Simulation summary

rev-vdW-DF2 predicts that the band of the bend of OH bonded to Si (mixed with the Si-O stretch of OH bonded to Si; motion of the slab's own bonds; one mode per cell) at the reacting site before the step O-H* + Hf(MeCp)2Me(OMe) → O-Hf(MeCp)Me(OMe)* + MeCpH on (101) surface of α-cristobalite SiO2 with 4.9 Q³ silanols/nm² (cell area 1.6 nm²) (remark: such values missed their lab check in r2SCAN+rVV10) has a harmonic vibrational wavenumber ν̃ of 976 cm-1.